First-principles data

- ZnSO4 (F-43m): PBEsol energy of formation -1.4 eV/atom; vs lab value: ZnSO4 (orthorhombic, Pnma): formation enthalpy = -978.2 kJ/mol (298 K)
- Re4GdSi6 (I-42m): PBE+U energy of formation -0.1 eV/atom
- TiTaGe2 (Pmmn), in the HfTiGe2 lattice: PBEsol mean distance to the nearest neighbour 2.639 Å, mean distance from the Ta site to its 12 nearest neighbours 2.917 Å
- rock salt ZnS (Fm-3m): PBEsol density of states within about 0.2 eV of the Fermi level 0.133 states/eV per atom, energy relative to the P63mc (form 1) structure 268.3 meV/atom